Computed values

compound; space group; case; theory; remark; total magnetic moment per atom [μB/atom]; experiment
Mn₂MoN; R3m, no. 160; +1% biaxial strain in the (11-20) plane; HISS; -; 1.43; -
B2 CoFe; -; +1.6% uniaxial strain along [001]; PBEsol+SOC; -; 2.24; unstrained CoFe (ordered CsCl type, Pm-3m): saturation moment per atom = 2.5 μB (298 K, atomically ordered, approximate value)
NaAu3MnTe4; P-43m; -; PBEsol; -; 0.34; -
double perovskite barium manganese tungstate; -; -; LDA+U; not the ground state; 0.50; -
beta-manganese monoboride; -; -; r2SCAN-L; -; 0.98; saturation moment per atom = 0.96 μB
Co₂PdFe₂; C2/m, no. 12; -; PBEsol; -; 1.82; -
ScNbMnFe; P4₂/mmc, no. 131; +4.5% biaxial strain in the (001) plane; r2SCAN; -; 0.92; -
HfVRuNi; P4mm; on the lattice of HfTiRuNi; TASK; doubtful; 0.55; -
BaMoAsO₆; P3̄1c, no. 163; -; MS1; -; 0.11; -
RuPd₂Pt₆; Immm, no. 71; -; GAM; doubtful: the run may have ended in a false, metastable or unconverged electronic or spin state; 0.00; -
BaIrGeO₆; P312, no. 149; -1% biaxial strain in the (0001) plane; rSCAN; -; 0.00; -
Ba5V5O14; P-3m1; -; HSE06; -; 0.29; -
Rh₅Ni₃; Cmmm, no. 65; -; PBEsol; -; 0.33; -
MoSn2S2Se4; C2/m; -; v2-sregTM; -; 0.20; -
ScTiFe₂; P4/mmm, no. 123; -; LDA (VWN); -; 0.06; -
Ti₃Co₅; Cmmm, no. 65; +1% uniaxial strain along [001]; r2SCAN; -; 0.26; -
Mn₃Fe₂Ni₂; Imm2, no. 44; -; HSE06; -; 2.61; -
Sc3Cu4; I4/mmm; -1.6% biaxial strain in the (001) plane; PBEsol; -; 0.08; -
BaMnAl₆; P4/mmm, no. 123; -; LDA; -; 0.30; -
PdAu₅Ni₄; Cmmm, no. 65; -; r2SCAN+rVV10; -; 0.29; -
Fe₄Pt₃Ni; Pmmm, no. 47; -; r2SCAN+rVV10; -; 1.78; -
CrRuFeGa; F4̄3m, no. 216; -; TM; -; 0.27; -
NiAl₂S₄; C2/m, no. 12; -; HSE06; -; 0.00; -
Fe₃Ir; P4/mmm, no. 123; -; PBEsol; -; 2.19; -